crystal; symmetry; system; functional; remark; distance between the Ru-Ru neighbours that the load stretches most (at 10% tensile strain) [Å]; distance between the Ru-Ru neighbours that the load stretches most (at 10.8% tensile strain) [Å]; distance between the Ru-Ru neighbours that the load stretches most (at 12.5% tensile strain) [Å]; distance between the Ru-Ru neighbours that the load stretches most (at 15% tensile strain) [Å]
ruthenium metal (Ru); P6₃/mmc; ordered alloy with Ni substituting for 1 of 16 Ru atoms, neutral Ru₁₅Ni supercell, space group P6̄m2, uniaxial tension along [0001], all other stress components relaxed; DFT-r2SCAN; run without spin, though a magnetic state lies lower at the highest stress; 2.882; 2.932; 3.019; 3.112